At the r²SCAN+rVV10 level, Sr3Au4Bi4 intermetallic [Immm] shows an ω_p of 3.33 eV, a root-mean-square Fermi velocity of 7.08 ×10⁵ m/s, a bulk resistivity × electron mean free path of 35.6 ×10⁻¹⁶ Ω m², a plasma frequency along the direction where it is lowest of 1.55 eV, a max. plasma freq. of 4.35 eV and a ρλ product along the best axis of 21.4 ×10⁻¹⁶ Ω m².
At the DFT (r2SCAN) level, CaRhSn [Pnma] shows a computed energy gap including spin-orbit interaction of 0.00 eV.
At the DFT (r2SCAN) level, Sr3Pt7Si2 (strontium platinum silicide) [R-3m] shows a stiffness coefficient c11 of 202 GPa, a stiffness coefficient c12 of 77.1 GPa, a stiffness coefficient c13 of 90.6 GPa, a stiffness coefficient c33 of 226 GPa, a stiffness coefficient c44 of 48.7 GPa and a stiffness coefficient c14 of 11.5 GPa.
At the r²SCAN+rVV10 level, Tl2HfI6 (thallium hafnium iodide) [R-3] shows a computed band gap of 2.37 eV.
At the r²SCAN+rVV10 level, TeSe2 [C2/m] shows a ΔE_f of 0.04 eV atom⁻¹.
At the DFT (r2SCAN) level, Ba5Y [P4/mmm] shows a minimum barium–yttrium bond distance d_min of 3.97 Å and a NN Ba–Ba separation of 4.32 Å.
At the hybrid DFT (HSE06) level, Rb4CuHg3F12 (rubidium copper mercury fluoride) [I4/mmm] shows a computed band gap of 2.76 eV.
According to r²SCAN+rVV10, CsMgPuTe3 (cesium magnesium plutonium telluride) [Cmcm] has a computed band gap of 0.48 eV.
At the DFT (r2SCAN) level, NiIr intermetallic [Pmmn] shows a total magnetic moment per atom of 0.00 Bohr magnetons per atom.
According to r²SCAN+rVV10, CsYTe2 [R-3m] has a shear modulus of 18.3 GPa, a Young's modulus of elasticity of 45.8 GPa, a lateral contraction ratio ν of 0.25, a density of 5.09 g/cm3, a modulus of hydrostatic compression of 31.0 GPa and a universal anisotropic index of 1.1.
According to DFT (r2SCAN), CuZn2F8 (copper zinc fluoride) [C2/m] has a Cu 3d orbital occupancy per atom of 8.6, a centroid of the occupied Cu 3d PDOS (E_F = 0) of -3.75 eV, a Zn 3d orbital occupancy per atom of 9.8, a centroid of the occupied Zn 3d PDOS (E_F = 0) of -3.86 eV, a F 2p orbital occupancy per atom of 5.6 and a centroid of the occupied F 2p PDOS (E_F = 0) of -2.37 eV.
At the DFT (r2SCAN) level, MgNi6As3P [P-6m2] shows a Ni 3d orbital occupancy per atom of 8.9, a centroid of the occupied Ni 3d PDOS (E_F = 0) of -2.42 eV, an As 4s orbital occupancy per atom of 1.7, a centroid of the occupied As 4s PDOS (E_F = 0) of -12.30 eV, an As 4p orbital occupancy per atom of 3.9 and a centroid of the occupied As 4p PDOS (E_F = 0) of -4.87 eV.
According to r²SCAN+rVV10, C3H6Cl4N3O2P3 [Cmc2_1] has a C 2p orbital occupancy per atom of 2.9, an occupied C 2p band centre relative to the VBM of -4.39 eV, a H 1s orbital occupancy per atom of 0.7, an occupied H 1s band centre relative to the VBM of -4.55 eV, a P 3p orbital occupancy per atom of 1.5 and an occupied P 3p band centre relative to the VBM of -5.77 eV.
At the r²SCAN+rVV10 level, Ac4Bi2N2S [C2/m] shows a mean Bader effective charge Q_B of Bi of -1.21 e, a mean Bader effective charge Q_B of Ac of 1.88 e, a mean Bader effective charge Q_B of N of -1.84 e and a mean Bader effective charge Q_B of S of -1.45 e.
According to DFT (r2SCAN), Y2PtSi (yttrium platinum silicide) [Amm2] has a CIELAB lightness of 77, an a* of -1, a b* coordinate in CIELAB colour space of 4 and a colour coordinate C* (CIELAB) of 4.
At the hybrid DFT (HSE06) level, Pd2Pt3 intermetallic [I4/mmm] shows a computed band gap of 0.00 eV.
According to r²SCAN+rVV10, F2IrO [Pca2_1] has an ω_p of 0.97 eV, a root-mean-square Fermi velocity of 0.97 ×10⁵ m/s, a bulk resistivity × electron mean free path of 65.4 ×10⁻¹⁶ Ω m², a plasma frequency along the direction where it is lowest of 0.19 eV, a max. plasma freq. of 1.24 eV and a ρλ product along the best axis of 42.0 ×10⁻¹⁶ Ω m².
At the r²SCAN+rVV10 level, SnGeSe4 [P-42c] shows a conduction-band density-of-states effective mass of 0.19 mₑ, an effective density of states at the conduction band edge at 300 K of 2e+18 cm⁻³, an energy difference between the first and second conduction bands of 0.86 eV, a m_h* of 1.2 mₑ, a density of states effective mass of holes of 1.2 mₑ and a VB effective density of states at 300 K of 3.3e+19 cm⁻³.
According to r²SCAN+rVV10, ClI5Rb2Th [I4mm] has a ΔE_f of -1.70 eV atom⁻¹.
At the r²SCAN+rVV10 level, GeLa8Sb3Te4 [R-3m] shows an interband imaginary permittivity ε″ at 3 eV of 8.2 and an interband imaginary permittivity ε″ at 5 eV of 9.3.
According to DFT (r2SCAN), La2O2Sb2TiZn [P-4m2] has a bulk elastic modulus of 69 GPa.
At the DFT (r2SCAN) level, Sr3Si5 (strontium silicide) [P-62m] shows an interband imaginary permittivity ε″ at 3 eV of 16 and an interband imaginary permittivity ε″ at 5 eV of 8.4.
At the r²SCAN+rVV10 shifted to the HSE06 gap level, Cs2RbRhCl6 (cesium rubidium rhodium chloride) [Fm-3m] shows an energy at which direct absorption first reaches 10 per micrometre of 5.13 eV, a direct absorption coefficient at 589 nm of 0.00 per μm and an ideal solar conversion efficiency of a 0.5 micron thick PV cell without phonon-assisted absorption of 0.2 %.
According to DFT (r2SCAN), GeScSe3Tl [P2_1/m] has an electronic band gap at the r2SCAN level without SOC of 1.10 eV.